Rh2InGa (P4/mmm) was studied in r2SCAN, where its shear modulus G equals 75 GPa and its E equals 198 GPa. Within r2SCAN, a (001)-oriented surface of Li5Hf13N16 (P2/m) is found to have a workfunction of 2.61 eV.